Computed values

According to PBEsol, the Al2CuNi (110) surface (space group P4/mmm, No. 123) (6.1 Å thick film) has a mean nearest-neighbour distance of 2.465 Å, a height difference between the highest and lowest nuclei in the film of 4.233 Å and a minimum interatomic distance of 2.383 Å.
According to PBEsol, the (11-20) surface of Ti (space group P6/mmm) (11.3 Å film) has an electron work function of 4.50 eV. As measured, Ti (P63/mmc) has a work function of 4.45 eV (photoelectric).
According to LAK, Sb_Mg (next to 3 S and 1 Se) in ordered MgS0.5Se0.5 (space group R3m, No. 160) (on 1 of 14 sublattice sites) (remark: doubtful: it includes the strain energy of another functional's geometry) has a ΔE_sub of 4.26 eV.
At the r2SCAN level, Pb_In in bcc In (on 1 of 32 sublattice sites) shows a lattice parameter along the a axis of 3.775 Å, a mean dopant-site bond length (CN = 8) of 3.348 Å and an atomic volume change ΔΩ/Ω_0 of 0.795 %.